First-principles data

| Formula | Symmetry | System | Method | Remark | γ_surf [J m⁻²] |
|---|---|---|---|---|---|
| ZrS | P4/nmm | (100) slab, 8.9 Å thick | MS1 | doubtful: it includes the strain energy of another functional's geometry | 1.19 |
| LaPd2Sn2 | C2/m | (010) surface, 6.8 Å film | PBEsol | - | 1.29 |
| Ca3SiO4Br2 | P-1 | (110) slab, 8.8 Å thick | HSE06 | doubtful: it includes the strain energy of another functional's geometry | 0.59 |
| TiCu2 | P63/mmc | (10-10) slab, 8.3 Å thick | HSE06 | doubtful: it includes the strain energy of another functional's geometry | 1.67 |
| Ti4Ru | R-3m | (11-20) slab, 4.4 Å thick | r2SCAN+SOC | doubtful: it includes the strain energy of another functional's geometry | 2.15 |
| PdSnSe2 | R-3m | (11-20) surface, 3.9 Å film | rVV10 | doubtful: it includes the strain energy of another functional's geometry | 0.44 |
| MgAgInSe3 | Cm | (010) slab, 6.4 Å thick | r2SCAN | - | 0.43 |
| Cd2CuP2O8 | P-1 | (001) surface, 6.5 Å film | r2SCAN+D3(BJ)-ATM | - | 0.53 |
| In6AsSb5 | Amm2 | (110) surface, 8.4 Å film | PBEsol | - | 0.44 |
| ordered W0.75Mo0.25C | P-6m2 | (11-20) slab, 5.8 Å thick | rev-vdW-DF2 | doubtful: it includes the strain energy of another functional's geometry | 4.13 |
| Y2NiF8 | C2/m | (110) surface, 5.5 Å film | LDA | doubtful: it includes the strain energy of another functional's geometry | 1.26 |
| Nb2S | C2/m | (100) slab, 13.6 Å thick | r2SCAN+SOC | doubtful: it includes the strain energy of another functional's geometry | 1.08 |
| ZrTiNi2Ge2 | R3m | (11-20) surface, 6.0 Å film | N12 | doubtful: it includes the strain energy of another functional's geometry | 2.25 |
| BaCrO4 | Cmcm | (001) slab, 7.9 Å thick | HSE06 | - | 0.22 |
| CdNiF4 | Cmmm | (010) slab, 10.4 Å thick | HSE06 | - | 0.47 |
| ScAuSn | P63mc | (10-10) slab, 7.8 Å thick | CHGNet 0.3.0 (machine-learned potential) | - | 0.47 |